Simulation summary

Formula, Space group, Case, Method, Remark, Effective activation energy for Al vacancy-mediated diffusion at 300 °C (formation + migration) [eV], Effective activation energy for Mo vacancy-mediated diffusion at 300 °C (formation + migration) [eV], "Apparent diffusion activation energy at 300 °C, Al antisite–vacancy complex mechanism, formation plus migration [eV]", "Apparent diffusion activation energy at 300 °C, Mo antisite–vacancy complex mechanism, formation plus migration [eV]", Effective activation energy for diffusion via the Al interstitial at 300 °C (formation + migration) [eV], Effective activation energy for diffusion via the Mo interstitial at 300 °C (formation + migration) [eV]
Mo3Al, "Pm-3n, cubic", 0.2 at.% Al-rich, RPBE + dilute-defect thermodynamics, the same calculation in r2SCAN missed its lab check on diffusion in compounds, 7.60, 4.07, 5.08, 9.78, 5.89, 7.76